DFT results

trigonal In6 N1 P3 Sb2 (space group P3m1, trigonal) by hybrid DFT (HSE06) → D(E) averaged from about 0.4 eV below to about 0.4 eV above EF 0.074 states/eV per atom
S3 Sn1 Te1 Ti1, 2D sheet, cell parameters taken from ZrSnTeS₃ by DFT (r2SCAN) (remark: doubtful) → workfunction 5.94 eV
orthorhombic Ag1 O7 S2 Ta1 (space group Cmcm, orthorhombic) by MACE-MPA-0+D3(BJ) (machine-learned potential) → V/N 14.4 Å^3/atom
monoclinic In4 Y1 (space group P2₁/m, monoclinic) by PET-OMat-S (machine-learned potential) → modulus of rigidity (Hill average) 17.42 GPa, Hill-averaged Young's modulus 46.45 GPa, Poisson's ratio νH in the Hill approximation 0.333, isotropic aggregate VP 3.135 km s⁻¹, isotropic aggregate VS 1.568 km s⁻¹, Debye characteristic temperature from elastic data 177.4 K
orthorhombic B4 Fe2 Nb1 (space group Immm, orthorhombic) by DFT-PBEsol → mass per unit volume 7.015 g/cm3, average nearest-neighbor distance 1.935 Å, a-axis length 2.990 Å, unit-cell parameter b 3.131 Å, unit-cell parameter c 12.54 Å, mean bond length between the Nb site and its 12 nearest neighbours 2.394 Å
Ba2FeTaO6 (space group P4/mmm), P4/mmm order with 67% unlike pairs by hybrid DFT (HSE06) (remark: not the ground state) → largest single-site spin moment (m_max) 4.242 μ_B
tetragonal Ca4 O10 Zr3 (space group I4/mmm, tetragonal), pressure: 2 GPa by r2SCAN+rVV10 → calculated direct gap Eg,dir 4.040 eV
orthorhombic Co2 Ni1 (space group Pnma, orthorhombic) by vdW-DF2 (remark: doubtful: it includes the strain energy of another functional's geometry) → E_f 0.06 eV atom⁻¹